Simulation summary

* Ga2SSeTe [Cm, no. 8]: vdW-DF2 G_VRH 14.91 GPa, Young's modulus (Voigt–Reuss–Hill average) 37.42 GPa, Poisson's ratio (Voigt–Reuss–Hill average) 0.255, longitudinal wave speed c_L in a polycrystal 3.264 km/s, transverse wave speed c_T in a polycrystalline solid 1.872 km/s, Debye temperature derived from elastic moduli 200.3 K
* Mg2Cd3SeSTe3 [C2221]: DFT-r2SCAN effective mass of electrons 0.17 m_e
* Co2PdPtFe8 [C2/m, no. 12]: MACE-MPA-0 (machine-learned potential) lowest optical phonon frequency at Γ (imaginary shown as negative) 46.93 1/cm
* Pt4CuAl3 [P2/m, no. 10]: DFT-PBEsol compression modulus 208 GPa
* CaNiSi2 [P6_3/mmc, no. 194]: DFT-r2SCAN calculated band gap 0.00 eV
* Al7NSb6 [I-4m2]: PET-OMat-S (machine-learned potential) cell volume per atom 26.2 Å^3/atom
* MgZn2O3 [P3m1], +2.4% uniaxial strain along [11-20]: DFT-PBEsol cell volume per atom 11.9 Å^3/atom
* Ca3MgZn2N2As2 [Pm]: DFT-r2SCAN hole eff. mass (directional harmonic avg.) 0.216 m_e, median optical transition energy 4.198 eV